| Formula | Space group | Method | Remark | E_form [eV atom⁻¹] |
|---|---|---|---|---|
| CaPd₄O₈ | R3̄m, No. 166 | DFT-PBEsol | - | -0.80 |
| In₃AuAl₃Ge₂ | P6̄2m, No. 189 | r²SCAN+rVV10 | doubtful: it includes the strain energy of another functional's geometry | -0.01 |
| ZrVCu2Ga4 | P4mm | PET-OMat-S (machine-learned potential) | - | -0.20 |
| ZrSe₂ | R3̄m, No. 166 | TPSS | doubtful: it includes the strain energy of another functional's geometry | -1.40 |
| Y₂RuZnC | P4/mmm, No. 123 | PET-OMat-S (machine-learned potential) | - | -0.44 |
| NbHfPt2S8 | C2/m | SevenNet-0 (machine-learned potential) | doubtful: it includes the strain energy of another functional's geometry | -0.78 |
| ordered Mg₀.₇₅Hg₀.₂₅Te₀.₂₅Se₀.₇₅ | Ima2, No. 46 | PET-OMat-S (machine-learned potential) | - | -0.89 |
| HfRhCuZn | I4̄m2, No. 119 | RPA@r²SCAN | - | -0.44 |
| Sc₃PtZn₂ | P3̄m1, No. 164 | MS-B86bl | - | -0.71 |
| NbMnSb | P4/nmm, No. 129 | MACE-MPA-0 (machine-learned potential) | - | -0.14 |
| ZrPt4Se8Te2 | P3m1 | rVV10 | - | -0.48 |
| MnZr₃O | Cmcm, No. 63 | TM | doubtful: it includes the strain energy of another functional's geometry | -1.20 |